{"formula": "Au3Sb4Sm3", "sg": "I-43d", "case": "(110) surface plane", "xc": "r²SCAN+rVV10", "electron work function [eV]": 4.55}
{"formula": "ErMnSi", "sg": "Pnma", "case": "(001) surface plane", "xc": "DFT (r2SCAN)", "electron work function [eV]": 2.98}
{"formula": "Ni7Ir3", "sg": "C2/m", "case": "(510) surface", "xc": "DFT (r2SCAN)", "electron work function [eV]": 5.15}
{"formula": "ZrTa2C3", "sg": "Immm", "case": "(103) surface", "xc": "DFT (r2SCAN)", "electron work function [eV]": 3.31}
{"formula": "CaPtZn2", "sg": "Cmcm", "case": "(112) surface plane", "xc": "DFT (r2SCAN)", "electron work function [eV]": 3.45}
{"formula": "CaGa4", "sg": "I4/mmm", "case": "(112) surface plane", "xc": "DFT (r2SCAN)", "electron work function [eV]": 3.94}
{"formula": "SbSe4Te", "sg": "P2/m", "case": "(001) surface plane", "xc": "optB86b-vdW", "electron work function [eV]": 5.45}
{"formula": "Hf2CuN", "sg": "P63/mmc", "case": "(10-10) surface", "xc": "DFT (r2SCAN)", "electron work function [eV]": 3.78}
{"formula": "Ti3SiN", "sg": "Cmcm", "case": "(130) surface", "xc": "r²SCAN+rVV10", "electron work function [eV]": 4.11}
{"formula": "AgLaNi", "sg": "Cmcm", "case": "(150) surface plane, spin polarization neglected", "xc": "DFT (r2SCAN)", "electron work function [eV]": 2.91}
{"formula": "InPr2Te", "sg": "R-3m", "case": "(10-11) surface plane", "xc": "r²SCAN+rVV10", "electron work function [eV]": 2.98}
{"formula": "Ta4Ga2C", "sg": "Pbam", "case": "(130) surface", "xc": "DFT (r2SCAN)", "electron work function [eV]": 4.30}
{"formula": "AlH2Y2", "sg": "I4/mmm", "case": "(112) surface plane", "xc": "DFT (r2SCAN)", "electron work function [eV]": 2.84}
{"formula": "NNb3", "sg": "Pnma", "case": "(001) surface plane", "xc": "DFT (r2SCAN)", "electron work function [eV]": 3.55}
{"formula": "C15 Fe2Y", "case": "(331) surface plane", "xc": "r²SCAN+rVV10", "electron work function [eV]": 3.23}
{"formula": "B3CHf3", "sg": "Cmcm", "case": "(111) surface plane", "xc": "DFT (r2SCAN)", "electron work function [eV]": 3.80}
{"formula": "Zr3Ge", "sg": "P42/n", "case": "(130) surface", "xc": "DFT (r2SCAN)", "electron work function [eV]": 3.30}
{"formula": "Ag4Pd3", "sg": "Immm", "case": "(017) surface plane", "xc": "DFT (r2SCAN)", "electron work function [eV]": 4.73}
{"formula": "Al12Ca", "sg": "I4/mmm", "case": "(310) surface plane", "xc": "DFT (r2SCAN)", "electron work function [eV]": 4.04}
{"formula": "B2 MnV", "case": "(110) surface plane, spin polarization neglected", "xc": "DFT (r2SCAN)", "electron work function [eV]": 4.85}
{"formula": "C2HfTa", "sg": "R-3m", "case": "(01-18) surface plane", "xc": "DFT (r2SCAN)", "electron work function [eV]": 3.43}
{"formula": "NbTa2", "sg": "P-3m1", "case": "(11-20) surface plane", "xc": "DFT (r2SCAN)", "electron work function [eV]": 4.75}
{"formula": "Ge2LaPt5", "sg": "I4/mmm", "case": "(112) surface plane", "xc": "DFT (r2SCAN)", "electron work function [eV]": 4.06}
{"formula": "Ge4Y2Zr3", "sg": "Pnma", "case": "(100) surface plane", "xc": "DFT (LDA)", "electron work function [eV]": 3.63}